Simulation summary

Task: estimate the EAM (force field) result for Ni$_{3}$Al$_{5}$ [P4/mmm, #123] (+2% isotropic strain within the (001) plane) (remark: doubtful: it relaxed to a cell whose proportions differ from the given one's by over 8%).
Answer: energy relative to the unstrained cell 2.003 meV/atom and mean in-plane stress, positive in tension 1.123 GPa

Task: estimate the PBE result for Ag$_{3}$AuCl$_{4}$ [P$\bar{4}$3m, #215] (remark: doubtful).
Answer: mean electronic relative permittivity 4.586 and long-wavelength refractive index (mean over directions) 2.141

Q: What does PBEsol give for CuPdCo$_{4}$Pt$_{2}$ [P2/m, #10]?
A: The magnetic moment is 0.99 μB/atom.

Task: estimate the PET-OMat-S (machine-learned potential) result for BaNCTeCl [P21/m].
Answer: volume 28.2 Å³/atom

Task: estimate the PBEsol result for In$_{2}$GaPSb$_{2}$ [Imm2, #44].
Answer: formation energy -0.08 eV/atom

Task: estimate the r2SCAN result for a two-dimensional crystal of PbSe (in the SnSe lattice).
Answer: ionization potential 4.21 eV

Q: What does rev-vdW-DF2 give for SnGe3Se3Te [Pm] (-0.75% uniaxial strain along [010])?
A: The hole mass (harmonic mean over directions) is 0.320 m_e, the energy relative to the unstrained cell is 0.301 meV/atom and the uniaxial stress, positive in tension is -0.361 GPa.

Task: estimate the PET-MAD-S 1.6 (machine-learned potential) result for SnSi$_{5}$ [C2/m, #12] (+3% isotropic strain within the (100) plane).
Answer: energy relative to the unstrained cell 19.19 meV/atom and mean in-plane stress, positive in tension 4.507 GPa

Task: estimate the PET-MAD-S 1.6 (machine-learned potential) result for Hf2VTaSi4 [Pmmm].
Answer: formation energy -0.28 eV/atom

Task: estimate the GFN1-xTB (tight binding) result for Zr2Pt3S2Se8 [P-3m1] (remark: doubtful: it relaxed to a cell whose proportions differ from the given one's by over 8%).
Answer: density of states within about 0.4 eV of the Fermi level 0.536 states/eV per atom

Q: What does PBE give for Sc$_{2}$Ge$_{2}$Te$_{5}$ [P$\bar{3}$m1, #164]?
A: The electron effective mass is 0.46 m_e.

Q: What does PBE give for Sc$_{7}$GaN$_{8}$ [R$\bar{3}$m, #166]?
A: The formation energy is -1.67 eV/atom.

Q: What does PBEsol give for Cd$_{5}$S$_{3}$Se$_{2}$ [R3m, #160] (-1% isotropic strain within the (11$\bar{2}$0) plane)?
A: The strain normal to the (11-20) plane is 1.149 %.

Q: What does LDA give for anatase HfO$_{2}$ (remark: doubtful: it includes the strain energy of another functional's geometry)?
A: The energy relative to the fluorite structure is 16.02 meV/atom.

Task: estimate the revTPSS result for Hg$_{2}$SSe [P3m1, #156].
Answer: volume 28.3 Å³/atom

Q: What does PBEsol give for Ga$_{3}$AlP$_{3}$As [Cm, #8] (uniaxial strain ∥ [010]: -1.5%)?
A: The hole mass (harmonic mean over directions) is 0.200 m_e, the energy relative to the unstrained cell is 2.039 meV/atom and the uniaxial stress, positive in tension is -1.984 GPa.

Task: estimate the PBEsol result for zincblende AlP [F$\bar{4}$3m, #216] (uniaxial strain ∥ [110]: -1.6%).
Answer: density 2.374 g/cm³, mean distance to the nearest neighbour 2.357 Å, shortest distance from Al to its first shell of neighbours 2.357 Å, longest distance from Al to its first shell of neighbours 2.366 Å and mean transverse strain 0.418 %
Measurements on unstrained AlP (F-43m) find a density of 2.42 g/cm³.

Task: estimate the PBE result for wurtzite AlN [P63mc] (at 3 GPa).
Answer: theoretical band gap 4.16 eV
As measured, AlN (P63mc) at ambient pressure has a band gap of 6.0 eV (direct).

Task: estimate the vdW-DF2 result for PtHg$_{2}$ [P4/mmm, #123] (+3% uniaxial deformation along [110], cell otherwise fixed).
Answer: density of states within about 0.2 eV of the Fermi level 0.307 states/eV per atom, mean Fermi velocity 9.942 10⁵ m/s and uniaxial stress, positive in tension 2.582 GPa

Q: What does PBE give for RuNiSnSi [Pmn2$_{1}$, #31] (+0.8% isotropic strain within the (100) plane)?
A: The volume is 16.0 Å³/atom.

Task: estimate the PBEsol result for InGaAlP$_{3}$ [P3m1, #156].
Answer: volume 21.9 Å³/atom

Task: estimate the PBEsol result for Al$_{2}$B$_{2}$N$_{3}$As [Pmm2, #25] (at a pressure of 8 GPa) (remark: doubtful: the gap is so narrow that the bands may be inverted).
Answer: hole mass (harmonic mean over directions) 0.169 m_e

Task: estimate the r2SCAN result for MoVN$_{2}$ [P4/mmm, #123] (at a pressure of 2.5 GPa).
Answer: density of states within about 0.2 eV of the Fermi level 0.736 states/eV per atom

Task: estimate the r2SCAN result for NbSi$_{2}$C$_{3}$ [P3m1, #156] (biaxially strained by -3.6% in the (11$\bar{2}$0) plane, cell otherwise fixed).
Answer: density of states within about 0.4 eV of the Fermi level 0.263 states/eV per atom, energy relative to the unstrained cell 52.35 meV/atom and mean in-plane stress, positive in tension -21.27 GPa